Relaxed structures from a DFT study of Ir on Ta's site at the 1/2⟨111⟩ 71° mixed dislocation in Ta (Im-3m)

They can include metastable forms and reference structures, such as a clean host or a free molecule. Learned potentials proposed many of the starting structures, and made any amorphous part.

The defect in the dipole's cell (IrTa413), relaxed in PBEsol with the first 222 atoms held:
414
Lattice="30.8487 0 -0.4737 1.2608 27.9065 0.4453 0 0 8.5265" pbc="T T T"
Ta 18.21 3.347 -0.18
Ta 26.488 3.178 -0.105
Ta 22.396 5.496 -0.124
Ta 30.56 5.538 -0.113
Ta 26.447 7.771 -0.126
Ta 18.468 7.927 -0.065
Ta 30.692 1.021 -0.037
Ta 14.782 10.532 0.032
Ta 7.152 10.682 0.148
Ta 10.999 13.112 0.087
Ta 7.092 15.407 0.147
Ta 3.541 8.005 0.234
Ta 10.897 8.396 0.165
Ta 4.018 3.467 0.433
Ta 8.194 5.916 0.442
Ta 8.321 1.388 0.553
Ta 16.731 1.161 0.71
Ta 12.544 3.618 0.685
Ta 20.988 3.244 0.791
Ta 25.112 5.465 0.83
Ta 16.938 5.655 0.817
Ta 29.119 7.811 0.797
Ta 29.246 3.231 0.864
Ta 21.11 7.844 0.857
Ta 17.312 10.373 0.935
Ta 13.34 8.198 1.018
Ta 13.573 13.009 0.996
Ta 13.613 17.757 0.997
Ta 9.647 20.142 1.04
Ta 5.534 22.376 1.026
Ta 13.698 22.417 1.038
Ta 9.606 24.735 1.019
Ta 5.402 26.893 0.951
Ta 6.077 8.172 1.098
Ta 9.707 10.812 1.052
Ta 5.829 12.969 1.112
Ta 9.69 15.467 1.05
Ta 5.74 17.719 1.105
Ta 13.751 26.983 1.077
Ta 2.086 10.318 1.183
Ta 2.459 5.63 1.303
Ta 2.677 1.157 1.415
Ta 6.875 3.611 1.431
Ta 11.108 1.388 1.567
Ta 15.388 3.482 1.689
Ta 11.217 5.923 1.664
Ta 23.741 3.183 1.763
Ta 27.831 5.48 1.782
Ta 19.676 5.563 1.765
Ta 23.771 7.785 1.788
Ta 15.867 8.04 1.885
Ta 8.526 8.387 1.937
Ta 8.203 26.988 1.936
Ta 12.26 10.707 1.957
Ta 8.401 13.1 2.016
Ta 12.291 15.434 1.957
Ta 8.356 17.796 2.011
Ta 12.322 20.127 1.968
Ta 8.263 22.433 1.974
Ta 12.353 24.729 1.994
Ta 4.626 10.489 2.079
Ta 16.543 26.885 2.065
Ta 0.925 7.888 2.187
Ta 1.184 3.33 2.306
Ta 5.258 5.752 2.266
Ta 5.515 1.293 2.397
Ta 9.711 3.66 2.478
Ta 13.907 1.295 2.568
Ta 26.488 3.178 2.737
Ta 18.21 3.347 2.662
Ta 22.396 5.496 2.718
Ta 30.56 5.538 2.73
Ta 14.147 5.773 2.69
Ta 26.447 7.771 2.716
Ta 30.692 1.021 2.806
Ta 18.468 7.927 2.778
Ta 14.782 10.532 2.874
Ta 10.998 13.112 2.929
Ta 10.988 17.809 2.925
Ta 10.982 22.448 2.926
Ta 6.848 24.683 2.892
Ta 10.978 27.022 2.926
Ta 10.897 8.396 3.007
Ta 7.152 10.682 2.99
Ta 7.092 15.407 2.989
Ta 6.974 20.103 2.959
Ta 3.541 8.005 3.076
Ta 4.018 3.467 3.275
Ta 8.194 5.916 3.284
Ta 8.321 1.388 3.396
Ta 12.544 3.618 3.527
Ta 16.731 1.161 3.552
Ta 20.988 3.244 3.633
Ta 29.119 7.81 3.639
Ta 29.246 3.231 3.706
Ta 25.112 5.465 3.672
Ta 16.938 5.655 3.659
Ta 21.11 7.844 3.699
Ta 17.312 10.373 3.777
Ta 13.573 13.009 3.838
Ta 13.613 17.757 3.839
Ta 5.402 26.893 3.793
Ta 6.078 8.172 3.94
Ta 13.341 8.199 3.86
Ta 9.707 10.812 3.894
Ta 9.69 15.466 3.893
Ta 5.74 17.719 3.947
Ta 9.647 20.142 3.882
Ta 5.534 22.376 3.869
Ta 13.698 22.417 3.88
Ta 9.606 24.735 3.861
Ta 13.751 26.983 3.919
Ta 2.086 10.318 4.026
Ta 5.829 12.969 3.954
Ta 2.459 5.63 4.145
Ta 2.677 1.157 4.257
Ta 6.875 3.611 4.273
Ta 11.108 1.388 4.409
Ta 15.388 3.482 4.531
Ta 11.216 5.923 4.506
Ta 23.74 3.183 4.605
Ta 27.831 5.48 4.624
Ta 19.676 5.563 4.607
Ta 23.771 7.785 4.63
Ta 15.867 8.04 4.727
Ta 8.527 8.387 4.779
Ta 12.26 10.707 4.799
Ta 12.291 15.434 4.799
Ta 12.322 20.127 4.81
Ta 8.263 22.433 4.816
Ta 12.353 24.729 4.836
Ta 8.203 26.988 4.778
Ta 4.626 10.489 4.921
Ta 8.401 13.1 4.858
Ta 8.356 17.796 4.853
Ta 16.543 26.885 4.907
Ta 0.925 7.888 5.029
Ta 1.184 3.33 5.148
Ta 5.258 5.752 5.108
Ta 5.515 1.293 5.239
Ta 9.711 3.66 5.32
Ta 13.907 1.295 5.41
Ta 18.21 3.347 5.504
Ta 14.147 5.773 5.532
Ta 30.692 1.021 5.648
Ta 26.488 3.178 5.58
Ta 22.396 5.496 5.561
Ta 30.56 5.538 5.572
Ta 26.447 7.771 5.558
Ta 18.468 7.927 5.62
Ta 14.782 10.532 5.716
Ta 6.848 24.683 5.734
Ta 10.897 8.396 5.849
Ta 7.152 10.682 5.833
Ta 10.999 13.113 5.771
Ta 7.092 15.407 5.831
Ta 10.988 17.809 5.767
Ta 6.974 20.103 5.801
Ta 10.982 22.448 5.768
Ta 10.978 27.022 5.768
Ta 3.541 8.005 5.918
Ta 4.018 3.467 6.117
Ta 8.194 5.916 6.127
Ta 8.321 1.388 6.238
Ta 16.731 1.161 6.394
Ta 12.544 3.618 6.369
Ta 20.988 3.244 6.476
Ta 29.246 3.231 6.548
Ta 25.112 5.465 6.514
Ta 16.938 5.655 6.501
Ta 21.11 7.843 6.541
Ta 29.119 7.811 6.482
Ta 17.312 10.373 6.619
Ta 5.402 26.893 6.635
Ta 13.341 8.198 6.702
Ta 9.707 10.812 6.736
Ta 13.573 13.009 6.68
Ta 9.69 15.467 6.735
Ta 13.613 17.757 6.681
Ta 9.647 20.142 6.724
Ta 5.534 22.376 6.711
Ta 13.698 22.417 6.722
Ta 9.606 24.735 6.703
Ta 6.077 8.172 6.782
Ta 5.829 12.969 6.796
Ta 5.74 17.719 6.789
Ta 13.751 26.983 6.761
Ta 2.086 10.318 6.868
Ta 2.459 5.63 6.987
Ta 2.677 1.157 7.099
Ta 6.875 3.611 7.115
Ta 11.108 1.388 7.251
Ta 11.217 5.923 7.347
Ta 23.741 3.183 7.447
Ta 15.388 3.482 7.373
Ta 19.676 5.563 7.45
Ta 27.831 5.48 7.467
Ta 23.771 7.785 7.473
Ta 15.867 8.04 7.57
Ta 8.527 8.387 7.621
Ta 12.26 10.707 7.641
Ta 12.291 15.434 7.642
Ta 8.203 26.988 7.62
Ta 8.401 13.1 7.7
Ta 8.356 17.796 7.695
Ta 12.322 20.127 7.653
Ta 8.263 22.433 7.659
Ta 12.353 24.729 7.678
Ta 16.543 26.885 7.75
Ta 4.626 10.49 7.763
Ta 0.925 7.888 7.871
Ta 1.184 3.33 7.99
Ta 5.258 5.752 7.95
Ta 5.515 1.293 8.081
Ta 9.712 3.66 8.162
Ta 13.907 1.295 8.252
Ta 14.147 5.772 8.374
Ta 10.988 17.809 8.61
Ta 6.974 20.103 8.643
Ta 10.982 22.448 8.611
Ta 6.848 24.683 8.577
Ta 10.978 27.022 8.611
Ta 22.345 0.921 -0.161
Ta 30.352 10.198 -0.191
Ta 30.259 14.957 -0.2
Ta 22.482 10.156 -0.082
Ta 26.404 12.454 -0.137
Ta 22.519 14.902 -0.074
Ta 18.661 12.715 -0.024
Ta 14.873 15.331 0.029
Ta 19.144 22.259 0.097
Ta 3.278 12.802 0.209
Ta 23.576 24.25 0.233
Ta 19.371 26.747 0.205
Ta 27.763 26.514 0.368
Ta 28.002 22.034 0.484
Ta 25.113 0.884 0.832
Ta 25.107 10.107 0.832
Ta 29.001 12.518 0.768
Ta 25.098 14.806 0.829
Ta 28.92 17.268 0.763
Ir 25.143 19.364 0.801
Ta 21.22 12.583 0.888
Ta 17.433 15.2 0.941
Ta 21.314 17.39 0.888
Ta 17.617 19.989 0.978
Ta 1.24 24.454 0.957
Ta 1.702 19.914 1.147
Ta 21.944 22.129 1.07
Ta 17.889 24.566 1.094
Ta 1.956 15.122 1.179
Ta 22.201 26.6 1.187
Ta 26.374 24.211 1.29
Ta 30.578 26.624 1.362
Ta 30.866 22.167 1.499
Ta 19.555 1.022 1.691
Ta 27.736 10.122 1.745
Ta 27.69 14.83 1.737
Ta 31.455 17.442 1.675
Ta 27.886 0.923 1.822
Ta 19.88 10.25 1.844
Ta 23.804 12.481 1.801
Ta 23.841 17.213 1.798
Ta 27.482 19.579 1.767
Ta 16.119 12.862 1.907
Ta 19.972 15.051 1.853
Ta 16.213 17.663 1.912
Ta 20.221 19.873 1.872
Ta 4.066 24.587 1.926
Ta 4.32 20.023 2.041
Ta 16.415 22.352 1.992
Ta 0.726 12.644 2.148
Ta 4.513 15.278 2.082
Ta 24.86 21.901 2.052
Ta 20.716 24.423 2.075
Ta 24.986 26.505 2.19
Ta 29.227 24.304 2.329
Ta 30.256 14.962 2.643
Ta 29.984 19.763 2.642
Ta 22.344 0.921 2.68
Ta 30.352 10.2 2.652
Ta 26.405 12.454 2.706
Ta 26.402 17.104 2.705
Ta 22.735 19.713 2.733
Ta 22.481 10.155 2.76
Ta 18.659 12.712 2.817
Ta 22.52 14.904 2.763
Ta 18.78 17.541 2.823
Ta 2.572 26.761 2.816
Ta 14.874 15.332 2.871
Ta 14.983 20.07 2.899
Ta 2.794 22.285 2.927
Ta 19.152 22.258 2.943
Ta 3.151 17.597 3.044
Ta 15.105 24.67 2.965
Ta 19.37 26.748 3.047
Ta 3.278 12.802 3.051
Ta 23.571 24.261 3.076
Ta 27.762 26.516 3.207
Ta 27.953 21.998 3.323
Ta 29.001 12.516 3.61
Ta 28.932 17.261 3.605
Ta 25.159 19.464 3.607
Ta 25.113 0.884 3.674
Ta 25.106 10.105 3.673
Ta 21.218 12.582 3.731
Ta 25.092 14.801 3.673
Ta 21.306 17.383 3.729
Ta 17.433 15.199 3.783
Ta 17.623 19.987 3.82
Ta 1.239 24.456 3.8
Ta 21.954 22.125 3.911
Ta 17.887 24.566 3.936
Ta 1.956 15.121 4.02
Ta 1.693 19.913 3.984
Ta 22.196 26.603 4.029
Ta 26.382 24.229 4.13
Ta 30.574 26.621 4.203
Ta 30.858 22.169 4.339
Ta 19.555 1.024 4.533
Ta 31.457 17.435 4.516
Ta 27.737 10.12 4.587
Ta 23.803 12.478 4.641
Ta 27.693 14.824 4.586
Ta 27.533 19.548 4.645
Ta 27.887 0.924 4.665
Ta 19.88 10.25 4.686
Ta 16.119 12.861 4.749
Ta 19.97 15.055 4.693
Ta 23.825 17.192 4.65
Ta 20.214 19.874 4.722
Ta 16.21 17.663 4.754
Ta 16.415 22.353 4.833
Ta 4.066 24.586 4.768
Ta 4.512 15.278 4.924
Ta 4.314 20.024 4.882
Ta 24.899 21.956 4.94
Ta 20.717 24.422 4.915
Ta 0.728 12.642 4.989
Ta 24.985 26.509 5.032
Ta 29.225 24.301 5.169
Ta 22.345 0.924 5.524
Ta 30.352 10.199 5.494
Ta 26.405 12.451 5.549
Ta 30.259 14.959 5.486
Ta 26.379 17.119 5.55
Ta 30.003 19.757 5.487
Ta 22.482 10.154 5.602
Ta 22.513 14.897 5.604
Ta 22.759 19.706 5.593
Ta 18.659 12.713 5.66
Ta 14.874 15.332 5.713
Ta 18.774 17.539 5.664
Ta 14.983 20.07 5.741
Ta 2.57 26.758 5.658
Ta 2.794 22.284 5.77
Ta 19.151 22.259 5.783
Ta 15.106 24.67 5.808
Ta 3.278 12.802 5.893
Ta 3.154 17.597 5.888
Ta 23.56 24.269 5.919
Ta 19.372 26.748 5.89
Ta 27.767 26.518 6.051
Ta 27.928 21.996 6.17
Ta 28.929 17.257 6.448
Ta 25.114 0.883 6.517
Ta 25.107 10.105 6.518
Ta 29.001 12.517 6.452
Ta 25.102 14.801 6.515
Ta 25.171 19.472 6.496
Ta 21.219 12.579 6.573
Ta 17.432 15.2 6.626
Ta 21.302 17.39 6.577
Ta 1.237 24.451 6.642
Ta 17.622 19.988 6.663
Ta 1.698 19.911 6.831
Ta 21.949 22.123 6.755
Ta 17.887 24.567 6.778
Ta 1.956 15.121 6.863
Ta 22.2 26.604 6.872
Ta 26.379 24.227 6.969
Ta 30.579 26.624 7.045
Ta 30.856 22.164 7.177
Ta 19.556 1.022 7.376
Ta 27.738 10.121 7.429
Ta 27.693 14.828 7.428
Ta 31.452 17.438 7.359
Ta 27.886 0.922 7.507
Ta 19.88 10.251 7.528
Ta 23.803 12.479 7.485
Ta 19.972 15.056 7.536
Ta 23.81 17.172 7.477
Ta 27.536 19.56 7.503
Ta 16.119 12.861 7.591
Ta 16.212 17.663 7.598
Ta 20.222 19.878 7.563
Ta 4.067 24.587 7.61
Ta 4.318 20.024 7.724
Ta 16.415 22.352 7.676
Ta 0.728 12.641 7.832
Ta 4.512 15.278 7.766
Ta 24.921 21.936 7.797
Ta 20.719 24.42 7.757
Ta 24.986 26.504 7.876
Ta 29.233 24.306 8.01
Ta 29.996 19.758 8.334
Ta 26.372 17.131 8.393
Ta 18.775 17.544 8.505
Ta 22.777 19.709 8.451
Ta 2.571 26.76 8.5
Ta 14.98 20.069 8.582
Ta 2.795 22.285 8.61
Ta 15.106 24.67 8.65
Ta 3.151 17.597 8.729

The defect in the dipole's cell (IrTa413), relaxed in PBEsol with the first 219 atoms held:
414
Lattice="30.8487 0 -0.4737 1.2608 27.9065 0.4453 0 0 8.5265" pbc="T T T"
Ta 18.21 3.347 -0.18
Ta 30.353 10.195 -0.191
Ta 26.488 3.178 -0.105
Ta 22.396 5.496 -0.124
Ta 30.56 5.538 -0.113
Ta 26.447 7.771 -0.126
Ta 18.468 7.927 -0.065
Ta 30.692 1.021 -0.037
Ta 14.782 10.532 0.032
Ta 7.152 10.682 0.148
Ta 10.999 13.112 0.087
Ta 7.092 15.407 0.147
Ta 3.541 8.005 0.234
Ta 10.897 8.396 0.165
Ta 3.28 12.8 0.208
Ta 4.018 3.467 0.433
Ta 8.194 5.916 0.442
Ta 8.321 1.388 0.553
Ta 12.544 3.618 0.685
Ta 20.988 3.244 0.791
Ta 25.112 5.465 0.83
Ta 16.938 5.655 0.817
Ta 29.119 7.811 0.797
Ta 29.246 3.231 0.864
Ta 21.11 7.844 0.857
Ta 13.34 8.198 1.018
Ta 9.647 20.142 1.04
Ta 5.534 22.376 1.026
Ta 9.606 24.735 1.019
Ta 5.402 26.893 0.951
Ta 6.077 8.172 1.098
Ta 9.707 10.812 1.052
Ta 5.829 12.969 1.112
Ta 9.69 15.467 1.05
Ta 5.74 17.719 1.105
Ta 13.751 26.983 1.077
Ta 2.086 10.318 1.183
Ta 2.459 5.63 1.303
Ta 2.677 1.157 1.415
Ta 6.875 3.611 1.431
Ta 11.108 1.388 1.567
Ta 15.388 3.482 1.689
Ta 11.217 5.923 1.664
Ta 23.741 3.183 1.763
Ta 27.831 5.48 1.782
Ta 19.676 5.563 1.765
Ta 23.771 7.785 1.788
Ta 15.867 8.04 1.885
Ta 8.526 8.387 1.937
Ta 4.061 24.584 1.924
Ta 8.203 26.988 1.936
Ta 12.26 10.707 1.957
Ta 8.401 13.1 2.016
Ta 8.356 17.796 2.011
Ta 4.319 20.026 2.043
Ta 8.263 22.433 1.974
Ta 12.353 24.729 1.994
Ta 4.626 10.489 2.079
Ta 4.515 15.278 2.082
Ta 0.925 7.888 2.187
Ta 1.184 3.33 2.306
Ta 5.258 5.752 2.266
Ta 5.515 1.293 2.397
Ta 9.711 3.66 2.478
Ta 13.907 1.295 2.568
Ta 26.488 3.178 2.737
Ta 18.21 3.347 2.662
Ta 22.396 5.496 2.718
Ta 30.56 5.538 2.73
Ta 14.147 5.773 2.69
Ta 26.447 7.771 2.716
Ta 30.353 10.195 2.651
Ta 30.692 1.021 2.806
Ta 18.468 7.927 2.778
Ta 2.568 26.757 2.815
Ta 14.782 10.532 2.874
Ta 10.998 13.112 2.929
Ta 10.988 17.809 2.925
Ta 10.982 22.448 2.926
Ta 6.848 24.683 2.892
Ta 10.978 27.022 2.926
Ta 10.897 8.396 3.007
Ta 7.152 10.682 2.99
Ta 7.092 15.407 2.989
Ta 3.157 17.596 3.046
Ta 6.974 20.103 2.959
Ta 3.541 8.005 3.076
Ta 3.28 12.8 3.051
Ta 4.018 3.467 3.275
Ta 8.194 5.916 3.284
Ta 8.321 1.388 3.396
Ta 12.544 3.618 3.527
Ta 20.988 3.244 3.633
Ta 29.119 7.81 3.639
Ta 29.246 3.231 3.706
Ta 25.112 5.465 3.672
Ta 16.938 5.655 3.659
Ta 21.11 7.844 3.699
Ta 5.402 26.893 3.793
Ta 6.078 8.172 3.94
Ta 13.341 8.199 3.86
Ta 9.707 10.812 3.894
Ta 9.69 15.466 3.893
Ta 5.74 17.719 3.947
Ta 9.647 20.142 3.882
Ta 5.534 22.376 3.869
Ta 9.606 24.735 3.861
Ta 13.751 26.983 3.919
Ta 2.086 10.318 4.026
Ta 5.829 12.969 3.954
Ta 2.459 5.63 4.145
Ta 2.677 1.157 4.257
Ta 6.875 3.611 4.273
Ta 11.108 1.388 4.409
Ta 15.388 3.482 4.531
Ta 11.216 5.923 4.506
Ta 23.74 3.183 4.605
Ta 27.831 5.48 4.624
Ta 19.676 5.563 4.607
Ta 23.771 7.785 4.63
Ta 15.867 8.04 4.727
Ta 8.527 8.387 4.779
Ta 12.26 10.707 4.799
Ta 8.263 22.433 4.816
Ta 4.061 24.584 4.767
Ta 12.353 24.729 4.836
Ta 8.203 26.988 4.778
Ta 4.626 10.489 4.921
Ta 8.401 13.1 4.858
Ta 4.515 15.278 4.924
Ta 8.356 17.796 4.853
Ta 4.319 20.026 4.885
Ta 0.925 7.888 5.029
Ta 1.184 3.33 5.148
Ta 5.258 5.752 5.108
Ta 5.515 1.293 5.239
Ta 9.711 3.66 5.32
Ta 13.907 1.295 5.41
Ta 18.21 3.347 5.504
Ta 14.147 5.773 5.532
Ta 30.353 10.195 5.493
Ta 30.692 1.021 5.648
Ta 26.488 3.178 5.58
Ta 22.396 5.496 5.561
Ta 30.56 5.538 5.572
Ta 26.447 7.771 5.558
Ta 18.468 7.927 5.62
Ta 14.782 10.532 5.716
Ta 6.848 24.683 5.734
Ta 2.568 26.757 5.657
Ta 10.897 8.396 5.849
Ta 7.152 10.682 5.833
Ta 10.999 13.113 5.771
Ta 7.092 15.407 5.831
Ta 10.988 17.809 5.767
Ta 6.974 20.103 5.801
Ta 10.982 22.448 5.768
Ta 10.978 27.022 5.768
Ta 3.541 8.005 5.918
Ta 3.28 12.8 5.893
Ta 3.157 17.596 5.889
Ta 4.018 3.467 6.117
Ta 8.194 5.916 6.127
Ta 8.321 1.388 6.238
Ta 12.544 3.618 6.369
Ta 20.988 3.244 6.476
Ta 29.246 3.231 6.548
Ta 25.112 5.465 6.514
Ta 16.938 5.655 6.501
Ta 21.11 7.843 6.541
Ta 29.119 7.811 6.482
Ta 5.402 26.893 6.635
Ta 13.341 8.198 6.702
Ta 9.707 10.812 6.736
Ta 9.69 15.467 6.735
Ta 9.647 20.142 6.724
Ta 5.534 22.376 6.711
Ta 9.606 24.735 6.703
Ta 6.077 8.172 6.782
Ta 5.829 12.969 6.796
Ta 5.74 17.719 6.789
Ta 13.751 26.983 6.761
Ta 2.086 10.318 6.868
Ta 2.459 5.63 6.987
Ta 2.677 1.157 7.099
Ta 6.875 3.611 7.115
Ta 11.108 1.388 7.251
Ta 11.217 5.923 7.347
Ta 23.741 3.183 7.447
Ta 15.388 3.482 7.373
Ta 19.676 5.563 7.45
Ta 27.831 5.48 7.467
Ta 23.771 7.785 7.473
Ta 15.867 8.04 7.57
Ta 8.527 8.387 7.621
Ta 12.26 10.707 7.641
Ta 4.061 24.584 7.609
Ta 8.203 26.988 7.62
Ta 8.401 13.1 7.7
Ta 8.356 17.796 7.695
Ta 4.319 20.026 7.727
Ta 8.263 22.433 7.659
Ta 12.353 24.729 7.678
Ta 4.626 10.49 7.763
Ta 4.515 15.278 7.767
Ta 0.925 7.888 7.871
Ta 1.184 3.33 7.99
Ta 5.258 5.752 7.95
Ta 5.515 1.293 8.081
Ta 9.712 3.66 8.162
Ta 13.907 1.295 8.252
Ta 14.147 5.772 8.374
Ta 2.568 26.757 8.5
Ta 10.988 17.809 8.61
Ta 6.974 20.103 8.643
Ta 10.982 22.448 8.611
Ta 6.848 24.683 8.577
Ta 10.978 27.022 8.611
Ta 3.157 17.596 8.731
Ta 22.341 0.922 -0.156
Ta 30.255 14.956 -0.195
Ta 22.482 10.155 -0.086
Ta 26.404 12.455 -0.136
Ta 22.516 14.897 -0.093
Ta 18.659 12.711 -0.032
Ta 19.188 22.233 0.087
Ta 19.381 26.731 0.204
Ta 23.555 24.268 0.268
Ta 27.776 26.532 0.374
Ta 27.938 22.012 0.509
Ta 16.736 1.155 0.709
Ta 25.112 0.893 0.836
Ta 25.105 10.107 0.831
Ta 29 12.516 0.769
Ta 25.094 14.813 0.822
Ta 28.922 17.253 0.772
Ta 25.044 19.561 0.781
Ta 17.312 10.371 0.934
Ta 21.219 12.576 0.88
Ta 17.424 15.195 0.933
Ta 21.308 17.375 0.862
Ta 13.571 13.009 0.995
Ta 13.61 17.76 0.992
Ta 17.624 19.983 0.957
Ta 22.045 22.014 1.023
Ta 13.701 22.421 1.035
Ta 1.237 24.448 0.961
Ta 17.911 24.551 1.093
Ta 1.959 15.118 1.181
Ta 1.697 19.908 1.152
Ta 22.19 26.597 1.198
Ta 26.409 24.268 1.305
Ta 30.587 26.626 1.365
Ta 30.848 22.161 1.5
Ta 19.552 1.022 1.693
Ta 27.736 10.122 1.746
Ta 27.686 14.833 1.741
Ta 31.454 17.435 1.679
Ta 27.89 0.927 1.824
Ta 19.88 10.248 1.841
Ta 23.805 12.483 1.795
Ta 19.968 15.047 1.837
Ta 23.83 17.189 1.79
Ta 27.498 19.558 1.82
Ta 20.198 19.85 1.838
Ta 16.116 12.859 1.903
Ta 16.208 17.665 1.902
Ta 12.289 15.434 1.955
Ta 12.322 20.13 1.965
Ta 16.43 22.351 1.983
Ta 0.726 12.641 2.15
Ta 20.75 24.386 2.068
Ta 16.556 26.879 2.065
Ta 25.046 22.019 2.195
Ta 24.983 26.522 2.208
Ta 29.243 24.315 2.345
Ta 30.255 14.956 2.646
Ta 22.341 0.926 2.687
Ta 26.404 12.456 2.705
Ta 26.371 17.137 2.702
Ta 22.711 19.654 2.69
Ta 29.979 19.75 2.652
Ta 22.482 10.156 2.755
Ta 18.658 12.711 2.811
Ta 22.515 14.899 2.752
Ta 18.77 17.535 2.805
Ta 14.871 15.332 2.865
Ta 14.983 20.076 2.891
Ta 19.185 22.239 2.925
Ta 2.789 22.28 2.929
Ta 15.118 24.667 2.963
Ta 19.38 26.734 3.045
Ta 23.562 24.286 3.104
Ta 27.777 26.534 3.218
Ta 27.952 22.017 3.352
Ta 16.737 1.156 3.55
Ta 29 12.515 3.611
Ta 28.928 17.246 3.613
Ta 25.139 19.531 3.628
Ta 25.113 0.894 3.678
Ta 25.107 10.106 3.673
Ta 21.219 12.577 3.721
Ta 25.096 14.81 3.672
Ta 21.295 17.362 3.712
Ta 17.312 10.372 3.776
Ta 13.571 13.009 3.837
Ta 17.425 15.199 3.772
Ta 13.608 17.76 3.833
Ta 17.616 19.989 3.805
Ta 1.235 24.449 3.803
Ta 21.998 22.098 3.904
Ta 13.699 22.422 3.876
Ta 17.908 24.554 3.931
Ta 1.959 15.119 4.024
Ta 1.69 19.909 3.992
Ta 22.191 26.601 4.037
Ta 26.394 24.257 4.15
Ta 30.584 26.624 4.209
Ta 30.843 22.163 4.341
Ta 19.553 1.023 4.536
Ta 31.458 17.433 4.522
Ta 27.737 10.121 4.588
Ta 23.803 12.481 4.637
Ta 27.688 14.829 4.585
Ta 23.816 17.205 4.636
Ta 27.889 0.927 4.667
Ta 19.881 10.247 4.683
Ta 16.116 12.86 4.745
Ta 19.96 15.04 4.678
Ta 16.202 17.664 4.743
Ta 27.539 19.544 4.666
Ta 20.226 19.851 4.692
Ta 12.289 15.434 4.797
Ta 12.321 20.13 4.807
Ta 16.423 22.354 4.826
Ta 20.725 24.409 4.91
Ta 16.554 26.881 4.908
Ta 0.727 12.641 4.992
Ta 24.912 21.985 5.016
Ta 24.98 26.522 5.05
Ta 29.231 24.308 5.188
Ta 22.341 0.925 5.53
Ta 26.403 12.456 5.547
Ta 30.255 14.956 5.49
Ta 26.372 17.127 5.547
Ta 29.994 19.752 5.501
Ta 22.483 10.154 5.599
Ta 22.518 14.896 5.595
Ta 22.727 19.668 5.587
Ta 18.658 12.708 5.653
Ta 14.868 15.332 5.708
Ta 18.764 17.539 5.651
Ta 14.979 20.075 5.731
Ta 19.174 22.236 5.772
Ta 2.788 22.28 5.771
Ta 15.115 24.669 5.806
Ta 23.546 24.274 5.945
Ta 19.374 26.74 5.887
Ta 27.77 26.526 6.056
Ta 27.905 22.002 6.195
Ta 16.736 1.155 6.393
Ta 25.112 0.891 6.52
Ta 25.107 10.106 6.515
Ta 29 12.514 6.454
Ta 25.097 14.809 6.514
Ta 28.923 17.249 6.458
Ta 21.285 17.342 6.542
Ta 25.152 19.522 6.476
Ta 17.312 10.372 6.617
Ta 21.218 12.574 6.565
Ta 17.424 15.198 6.615
Ta 17.609 19.987 6.645
Ta 1.234 24.448 6.646
Ta 13.572 13.008 6.679
Ta 13.608 17.76 6.677
Ta 21.962 22.089 6.744
Ta 13.7 22.421 6.719
Ta 1.696 19.908 6.836
Ta 17.911 24.549 6.777
Ta 1.959 15.118 6.865
Ta 22.186 26.598 6.88
Ta 26.392 24.253 6.99
Ta 30.581 26.623 7.049
Ta 30.841 22.163 7.185
Ta 19.553 1.018 7.379
Ta 27.737 10.12 7.43
Ta 27.689 14.827 7.427
Ta 31.455 17.433 7.364
Ta 27.89 0.926 7.508
Ta 19.881 10.248 7.525
Ta 23.803 12.48 7.479
Ta 19.965 15.044 7.526
Ta 23.817 17.191 7.47
Ta 27.517 19.543 7.531
Ta 20.207 19.843 7.538
Ta 16.117 12.861 7.588
Ta 12.288 15.433 7.64
Ta 16.201 17.665 7.585
Ta 12.319 20.13 7.649
Ta 16.418 22.352 7.668
Ta 0.726 12.641 7.834
Ta 20.739 24.389 7.758
Ta 16.555 26.878 7.75
Ta 24.9 21.995 7.852
Ta 24.981 26.514 7.89
Ta 29.235 24.309 8.029
Ta 29.991 19.752 8.342
Ta 26.36 17.135 8.391
Ir 22.662 19.554 8.36
Ta 14.87 15.334 8.55
Ta 18.771 17.532 8.49
Ta 14.978 20.076 8.575
Ta 2.788 22.28 8.613
Ta 15.117 24.666 8.647
